Calculated properties

Crystal & Symmetry & Case & Theory & Remark & Result \\
\hline
LaPt4CuGa2(11-20) slab & R-3m, No. 166 & 8.5 Å film & r2SCAN & - & DOS near EF (about ±0.2 eV) 0.520 states/eV per atom \\
YIrPtSi2 & P4/nmm, No. 129 & - & PBEsol & - & DOS near EF (about ±0.2 eV) 0.331 states/eV per atom; Hill-averaged shear modulus GH 79.84 GPa; polycrystalline Young's modulus (Hill) 209.5 GPa; elastic stiffness coefficient c11 291.5 GPa; elastic stiffness coefficient c12 126.9 GPa; elastic stiffness coefficient c13 141.5 GPa \\
LaZn2In(001) slab & Pmma, No. 51 & 23.0 Å film & LDA & - & DOS near EF (about ±0.2 eV) 0.455 states/eV per atom \\
WIr2Al8(001) slab & Immm, No. 71 & 11.0 Å film & PBEsol & - & DOS near EF (about ±0.2 eV) 0.403 states/eV per atom \\
Sn2HgBi2(100) slab & P4/mbm, No. 127 & 12.9 Å film & PBEsol & - & DOS near EF (about ±0.2 eV) 0.357 states/eV per atom \\
Ta5Mo(100) slab & C2/m, No. 12 & 4.9 Å film & r2SCAN & - & DOS near EF (about ±0.2 eV) 0.609 states/eV per atom \\
ZrAlMoN3 & I4mm & (110) surface, 6.5 Å film & r2SCAN & doubtful & DOS near EF (about ±0.2 eV) 0.496 states/eV per atom \\
HfZr2Cu & P4/mmm & - & WC+SOC & - & DOS near EF (about ±0.2 eV) 0.816 states/eV per atom; average Fermi velocity 2.688 10⁵ m/s \\
SrCaNiZn(11-20) slab & R3m, No. 160 & 6.3 Å film & HISS & - & DOS near EF (about ±0.2 eV) 0.571 states/eV per atom \\
NiCu & P6_3/mmc, No. 194 & - & HSE06 & - & DOS near EF (about ±0.2 eV) 0.485 states/eV per atom; average Fermi velocity 6.041 10⁵ m/s \\
Co(0001) slab & P6/mmm, No. 191 & 8.8 Å film & optPBE-vdW & - & DOS near EF (about ±0.2 eV) 1.164 states/eV per atom; spin polarization P close to the Fermi level -74.14 %; maximum site-projected spin moment 1.726 μB \\
ordered Hf0.5Zr0.5S1.25Te0.75 & Pm, No. 6 & free-standing 2D crystal, 3 layers & r²SCAN+D3(BJ)-ATM & - & DOS near EF (about ±0.2 eV) 0.111 states/eV per atom \\
HfTiMoNi(110) slab & P4mm, No. 99 & 11.2 Å film & vdW-DF-C09 & - & DOS near EF (about ±0.2 eV) 1.115 states/eV per atom \\
Sc3Ga & - & (10-10) film, about 11 Å thick, with Mg for the outermost Sc & r2SCAN & - & DOS near EF (about ±0.2 eV) 0.976 states/eV per atom \\
Nb2MoGa2 & P4/mbm & (101) surface, 7.8 Å film & HSE06 & - & DOS near EF (about ±0.2 eV) 0.403 states/eV per atom \\
ZnAl(100) slab & P4/nmm, No. 129 & 9.8 Å film & r2SCAN & doubtful & DOS near EF (about ±0.2 eV) 0.284 states/eV per atom \\
Hf5RuRh4 & - & (110) slab, about 9 Å thick, with Ni for the outermost Rh & r2SCAN & - & DOS near EF (about ±0.2 eV) 0.849 states/eV per atom \\
HfGe(001) slab & Fm-3m, No. 225 & 5.4 Å film & HSE06 & - & DOS near EF (about ±0.2 eV) 0.280 states/eV per atom \\
Ti4Ru5Sn(101) slab & P4/mmm, No. 123 & 9.0 Å film & vdW-DF3-opt1 & - & DOS near EF (about ±0.2 eV) 0.503 states/eV per atom \\
In2PAs & P-6m2 & (11-20) surface, 3.9 Å film & r2SCAN & doubtful & DOS near EF (about ±0.2 eV) 0.338 states/eV per atom \\
SrSn2Ge2(10-11) slab & P-3m1, No. 164 & 10.6 Å film & PBEsol & doubtful & DOS near EF (about ±0.2 eV) 0.406 states/eV per atom \\
D019 WIr3(10-11) slab & - & 6.4 Å film & r2SCAN & doubtful & DOS near EF (about ±0.2 eV) 0.863 states/eV per atom \\
Mg5Zn4(100) slab & I4/mmm, No. 139 & 8.7 Å film & PBEsol & doubtful & DOS near EF (about ±0.2 eV) 0.480 states/eV per atom \\
Sc2NiIn2Sn4(100) slab & Cmmm, No. 65 & 8.5 Å film & HISS & - & DOS near EF (about ±0.2 eV) 0.482 states/eV per atom \\